* tungsten (No. 229), freestanding [111]-oriented nanowire, 0.47 nm in diameter,, 3 atoms/cell: r²SCAN (remark: magnetic here, unlike the bulk, perhaps spuriously) mean change in bond length on relaxing from the ideal cut -6.5 %, largest distance between nuclei across the wire 2.3 Å
* tantalum (No. 229), freestanding [100]-oriented nanowire, 1.32 nm in diameter,, 25 atoms/cell: r²SCAN (remark: magnetic here, unlike the bulk, perhaps spuriously) mean change in bond length on relaxing from the ideal cut -1.9 %, largest distance between nuclei across the wire 12.5 Å
* Ir (Fm-3m), free-standing 1.24 nm diameter [110] nanowire, 23 atoms per repeat: r²SCAN (remark: magnetic here, unlike the bulk, perhaps spuriously) mean change in bond length on relaxing from the ideal cut -1.3 %, largest distance between nuclei across the wire 11.5 Å
* rhodium silicide (No. 62), freestanding [010]-oriented nanowire, 0.47 nm in diameter,, 4-atom Rh₂Si₂ repeat unit: r²SCAN mean change in bond length on relaxing from the ideal cut -5.7 %, largest distance between nuclei across the wire 3.3 Å
* molybdenum disilicide (No. 139), freestanding [001]-oriented nanowire, 0.44 nm in diameter,, 9-atom Mo₃Si₆ repeat unit: r²SCAN (remark: partly reconstructed from the ideal cut; magnetic here, unlike the bulk, perhaps spuriously) mean change in bond length on relaxing from the ideal cut -0.5 %, largest distance between nuclei across the wire 3.1 Å
* Al (Fm-3m), free-standing 0.59 nm diameter [111] nanowire, 12 atoms per repeat: r²SCAN (remark: partly reconstructed from the ideal cut) mean change in bond length on relaxing from the ideal cut 3.6 %, largest distance between nuclei across the wire 5.3 Å
* silver (No. 225), freestanding [110]-oriented nanowire, 0.55 nm in diameter,, 4 atoms/cell: r²SCAN mean change in bond length on relaxing from the ideal cut -1.1 %, largest distance between nuclei across the wire 3.4 Å
* tantalum nitride (No. 187), freestanding [21̄1̄0]-oriented nanowire, 0.61 nm in diameter,, 8-atom Ta₄N₄ repeat unit: r²SCAN (remark: magnetic here, unlike the bulk, perhaps spuriously) mean change in bond length on relaxing from the ideal cut -5.1 %, largest distance between nuclei across the wire 5.2 Å
* ruthenium (No. 194), freestanding [0001]-oriented nanowire, 1.22 nm in diameter,, 37 atoms/cell: r²SCAN (remark: magnetic here, unlike the bulk, perhaps spuriously) mean change in bond length on relaxing from the ideal cut -1.3 %, largest distance between nuclei across the wire 10.7 Å
* TiN (Fm-3m), free-standing 0.75 nm diameter [110] nanowire, 14 atoms per repeat, as Ti7N7: r²SCAN (remark: magnetic here, unlike the bulk, perhaps spuriously) mean change in bond length on relaxing from the ideal cut -2.9 %, largest distance between nuclei across the wire 6.8 Å
* niobium (No. 229), freestanding [100]-oriented nanowire, 1.06 nm in diameter,, 16 atoms/cell: r²SCAN (remark: magnetic here, unlike the bulk, perhaps spuriously) mean change in bond length on relaxing from the ideal cut -2.5 %, largest distance between nuclei across the wire 9.3 Å
* Os (P63/mmc), free-standing 0.73 nm diameter [0001] nanowire, 13 atoms per repeat: r²SCAN (remark: magnetic here, unlike the bulk, perhaps spuriously) mean change in bond length on relaxing from the ideal cut -2.5 %, largest distance between nuclei across the wire 5.5 Å